First-principles data

| compound | space group | system | functional | remark | result |
|---|---|---|---|---|---|
| BiInS$_2$ | C2/m | (010)-oriented surface, 9.3-Å-thick slab | r2SCAN+SOC | doubtful: it includes the strain energy of another functional's geometry | surface energy 0.40 J/m² |
| IrSr$_3$N$_3$ | P6$_3$/m | (0001)-oriented surface, 7.9-Å-thick slab | r2SCAN+D3(BJ) | - | surface energy 0.89 J/m² |
| Pt$_6$CaB$_2$ | P6/mmm | (10$\bar{1}$1)-oriented surface, 3.6-Å-thick slab | r²SCAN | - | theoretical bandgap 0.00 eV |
| HgSb2 | P-3m1 | Bi substituting for Sb, 16.7% Bi | optB88-vdW | - | DOS near E$_F$ (about ±0.4 eV) 0.352 states/eV per atom |
| Mn2CoO6 | C2/m | - | r2SCAN+D3(BJ) | not the ground state | volume per atom 10.4 A^3/atom |
| Y$_2$S$_2$Se | Immm | (100)-oriented surface, 12.0-Å-thick slab | rev-vdW-DF2 | - | ionization potential 5.04 eV |
| Bi$_4$Mg$_2$SrBa | I4mm | As$_{Bi}$ (site 2 of 3), 1 out of 20 | HISS | doubtful: the k-points may have missed a band edge, or a crossing of bands | theoretical largest energy gap near the Fermi level 0.219 eV; theoretical energy gap between occupied and unoccupied states 0.219 eV |
| ZrTeSe | Cm | - | optB88-vdW | doubtful: it includes the strain energy of another functional's geometry | formation energy referenced to the C2/m phases of ZrTe$_2$ and ZrSe$_2$ 26.56 meV/atom |
| PtRhLa$_4$Te$_2$ | P2/m | V$_{La}^{0}$ (next to 2 Pt, 1 Rh and 3 Te), 32-site supercell, all Δμ = 0 relative to the elemental phases | PBEsol | - | E$_f$ 3.60 eV |
| Hf$_4$In$_2$ScN$_7$ | C2/m | Ge$_{In}$, 1 out of 4 | PBEsol | - | ΔE$_{sub}$ 0.24 eV |
| Sc4Te4Se | C2/m | (110) surface, 15.1 Å film | SG4 | - | DOS near E$_F$ (about ±0.2 eV) 0.530 states/eV per atom |
| Ru5Pt4 | I4/mmm | (001) surface, 7.6 Å film | PBEsol | - | WF 5.38 eV |
| CuC$_4$NH$_3$I | P$\bar{1}$ | 2D sheet, 1L | r2SCAN+D3(BJ) | - | ionization potential 4.38 eV |
| Ti5Ru6As | - | (001) film, about 13 Å thick (on the ordered crystal's own axes) | PBEsol | - | lattice constant a 4.286 Å; lattice constant b 6.061 Å; average nearest-neighbor distance 2.563 Å; height difference Δz between the highest and lowest atoms 10.92 Å |
| RbMnI3 | P-1 | - | LDA | - | largest single-site spin moment (m$_{max}$) 4.459 μB |
| NiSr$_2$F$_6$ | P$\bar{3}$m1 | - | LDA+U | - | volume per atom 11.9 A^3/atom |
| VCo2Pt | R-3m | - | PBEsol | doubtful | lattice constant a 5.197 Å; c-axis length 18.45 Å |
| Rb2MgClBr3 | Immm | - | PBEsol | - | elastic-constant Debye temperature T$_D$ 167.7 K |
| ε-indium monoselenide | - | Co$_{In}$ (site 2 of 2), 1 out of 16 | rVV10 | - | total spin moment per cell 2 μB; largest single-site spin moment (m$_{max}$) 1.827 μB |
| SnHgS | P3m1 | (11$\bar{2}$0)-oriented surface, 3.9-Å-thick slab | r²SCAN | - | ionization potential 5.29 eV |
| LaRh2PtB | P4/mmm | neutral Pt vacancy, 30-atom cell, from the pure elements | PBEsol | - | E$_f$ 1.20 eV |
| Ni5Ga2Si | I4/mmm | - | PBEsol | - | volume per atom 11.1 A^3/atom |
| Ni$_2$Co$_3$Fe | P3m1 | (11$\bar{2}$0)-oriented surface, 6.1-Å-thick slab | r²SCAN | - | WF 4.28 eV |
| RuTa$_5$ | Cmmm | - | PET-MAD-S 1.6 (machine-learned potential) | - | volume per atom 17.1 A^3/atom |